First-principles data

At the HSE06@PBE level, Cd2STe2Zn in Imm2, orthorhombic shows a calculated smallest direct gap of 1.510 eV.
According to HSE06@PBE, CdGeO6SiZn in R3, rhombohedral (+1% uniaxial deformation along [0001]) has a calculated smallest direct gap of 4.355 eV.
According to DFT-HSE06, an ultrathin sheet of BiCl3 (bismuth chloride) has a calculated smallest direct gap of 4.259 eV.
At the DFT-PBEsol level, AlAs5GaIn4P in Cm, monoclinic (remark: doubtful: the gap is so narrow that the bands may be crossed or inverted) shows a calculated smallest direct gap of 0.112 eV.
At the HSE06@PBE level, an ultrathin sheet of Bi2GeTe4 (in-plane uniaxial ε = +0.5%, ⊥ shortest lattice translation) shows a calculated smallest direct gap of 0.979 eV.
At the GW (G0W0@PBE) level, Ba2AlTaO6 in P4/mmm shows a calculated smallest direct gap of 2.879 eV.
According to DFT-PBE, CrO6Te in Pm, monoclinic has a calculated smallest direct gap of 1.055 eV.
At the mBJ level, CsAgF2 (cesium silver fluoride) in P4/mmm, tetragonal shows a calculated smallest direct gap of 4.814 eV.